Simulation summary

An O atom (bonded to 1 In and 3 Zn; 4.00 Å from the defect) at interstitial H (charge -1; as H on metal; nearest metals Zn at 1.8 Å, In at 1.9 Å, Zn at 2.4 Å, In at 3.3 Å and Zn at 3.4 Å) in a-In–Ga–Zn–O with cation ratio In:Ga:Zn = 2:1:2 was studied in HSE06 on r2SCAN geometries (remark: such values missed their lab check; a learned potential made the glass; usually not the lowest form at this charge), where its ¹⁷O C_Q equals 2.13 MHz.
[SnF2(OH)2(H2O)2](aq) (octahedral, singlet) was studied in ωB97M-V/SMD//B3LYP-D4 with 12 explicit outer waters, where its sum of IAO charges on the outer-shell water molecules equals 0.19 e.
Within LDA on r2SCAN+rVV10 geometries, a freestanding HfO2 membrane with (110) faces and 6 cation layers, derived from the tetragonal P42/nmc polymorph (indexed on a 3.6 × 3.6 × 5.2 Å cell, with 2 × (O added as a peroxide) on each face per 26 Å² cell) (remark: not checked against measurements; the bare film was held to its symmetry) is found to have an E_ads per O bound as peroxide (vs. bare film + O2, negative if favorable) of -0.568 eV.
Zr at an interstitial site in Si (silicon) (charge 0, spin 1, about C3v symmetry, nucleus: Zr with 10 Si at 2.48 to 2.83 Å, part of the defect and with the most spin) was studied in r2SCAN on HSE06 geometries (remark: hardly checked against measurements for such a metal; the ground state is unsure; not fully relaxed; much of the isotropic part may be the PAW potential's error; the isotropic part is numerically unsure by about 3 MHz; the orbital term is left out, and may be large; the isotropic part lacks core polarization; in a test radical the isotropic part was over 25% off the all-electron value), where its isotropic component of the ⁹¹Zr hyperfine tensor equals 4.01 MHz.
Tetrakis(dimethylamido)hafnium adsorbed on a full inhibitor layer of butylphosphonic acid (bound by BuPO3H2 + OH* → PC4H10O3* + H2O; 4.5 per nm²), less one molecule per cell, on hydroxylated (-111) surface of monoclinic ZrO2, with 4.5 bridging OH groups per nm² (1.33 nm² cell) was studied in r2SCAN+rVV10 (remark: not checked against measurements; the reference layer relaxed to a lower form), where its adsorption energy for molecular (undissociated) adsorption, negative if favorable equals -0.83 eV.
Within rev-vdW-DF2, the reaction Me-amd* + O* → CH3NC(CH3)NCH2* + OH* on Ir(111) (Me-amd: N,N'-dimethylacetamidinate) (remark: not checked against measurements) is found to have a ΔE_rxn (species adsorbed separately) of -0.09 eV.
Within ωB97M-V//PBE0-D3(BJ), the gas-phase reaction Hf(CF3)(OMe)3 → Hf(CF3)(OMe)2 + OMe (remark: not checked against measurements; a species has a lower, rearranged form) is found to have a ΔH_diss(298 K) of the bond of 517.8 kJ mol⁻¹, a ΔG_rxn at 298 K and 1 bar of 460 kJ mol⁻¹, a ΔG_rxn at 500 K and 1 bar of 418 kJ mol⁻¹ and a ΔG_rxn at 700 K and 1 bar of 376 kJ mol⁻¹.
Within r2SCAN on r2SCAN+rVV10 geometries, an N atom (bonded to 2 H and N, and to Cu of the surface) of intact adsorbed MeNHNH2 on pristine Cu(111) (coverage 1.14 per nm²) is found to have a ground-state partial charge on N from Bader analysis of -0.81 e, a Q_Bader of N (final state, incl. core-hole charge) of -0.98 e and a screening electrons gained by the adsorbate with the core hole (Bader count, which overstates charge transfer) of 0.54.
Within r2SCAN+rVV10, α-cristobalite SiO2(101) precovered with 4.9 F/nm², with 1.8 O/nm² each then replaced by 2 F (1.63 nm² cell) (remark: from a provisional projection) is found to have an ICOHP_avg,before of retained Si–O back bonds for surface Si that ends up bonded to 1 added F of -9.09 eV and a post-modification mean ICOHP of surviving back bonds to O at surface Si bonded to 1 added F of -9.22 eV.
gaseous IBr⁺ (doublet, cation of: iodine monobromide) was studied in ωB97X-D3(BJ), where its r(I-Br) equals 2.357 Å.
the gas-phase dissociative electron attachment e⁻ + GaHEt2 → GaEt2⁻ + H was studied in r2SCAN-D4//ωB97X-D3(BJ) (remark: not checked against measurements), where its thermochemical onset at 0 K equals 2.33 eV.
Within r²SCAN, ScRhSi [Pnma] (r2SCAN structure, axes b < a < c) is found to have a Fermi velocity averaged over the Fermi surface of 3.69 ×10⁵ m/s.
The reaction O-H* + HfCp2Me2 → O-Hf(C5H5)Me2* + CpH (HfCp2Me2 = bis(cyclopentadienyl)dimethylhafnium) on (0001) surface of β-Si3N4 with 6.0 OH and 6.0 NH groups per square nanometre (1.50 nm² cell) was studied in HSE06-D3(BJ)//r2SCAN+rVV10 (remark: not checked against measurements; the slab has a lower form), where its final-state energy with products adsorbed, relative to reactants at infinite separation equals -0.86 eV, its reaction energy from the separated reactants to the separated products equals -0.49 eV and its ΔE_des (gaseous product) equals 0.37 eV.
Within r2SCAN ΔSCF on r2SCAN+rVV10 geometries, a surface W atom (bonded to 10 W, and to O of the adsorbate; 0.1 Å above the adsorbate-free surface's top heavy atom) beside reacted CoCp(CO)2 (split into C6H5CoO (on W) and CO (on W)) on pristine W(110) (coverage 0.88 per nm²) (remark: its lab check passed, but had no case like this; other products may be lower) is found to have a BE(W 4f7/2) relative to the Fermi edge with single-line experimental calibration of 31.40 eV, a XPS chemical shift of W 4f7/2 from the substrate component of 0.01 eV, an initial-state component of the W 4f7/2 binding energy shift with respect to the substrate line of 0.20 eV and a W 4f7/2 final-state shift vs. the substrate line of -0.19 eV.
Within r2SCAN + Landauer transport, Cl substituting for Sc at the Σ3 (112)[1-10] symmetric tilt grain boundary in L12 Al3Sc (1.22 solute atoms per nm²) (remark: this method missed its lab check on pure metals' clean boundaries; may not be converged) is found to have an additional specific resistance due to the solute of 0.14 fΩ m², a resistance-area product of 1.92 fΩ m², an average probability of electron reflection of 51.9 % and an area-normalised Landauer conductance, G/A of 0.2701 ×10¹⁵ S/m².
Within LAK on r2SCAN geometries, an O atom (neighbours Zn at 1.94 Å (which has 4 O), Ga at 1.96 Å (5 O), Ga at 2.06 Å (4 O), Zn at 2.16 Å (4 O); 3.0 Å from the defect) at an O vacancy holding two H (charge +1; as one H on metal and a hydroxyl; the missing O was bonded to 3 Ga; nearest metals Ga at 1.8 Å, Ga at 1.9 Å, Ga at 2.3 Å, Zn at 2.8 Å and Ga at 3.0 Å) in amorphous Ga-Zn oxide (Ga:Zn = 5:1) (remark: not checked against measurements; a learned potential made the glass; this form is never the stable one in HSE06) is found to have a ¹⁷O isotropic hyperfine coupling constant of -86.0 MHz, a smallest-magnitude principal component of the oxygen-17 hyperfine interaction of -73.0 MHz, an intermediate-magnitude ¹⁷O A-tensor principal component of -74.0 MHz and a largest-magnitude ¹⁷O A-tensor principal component of -112 MHz.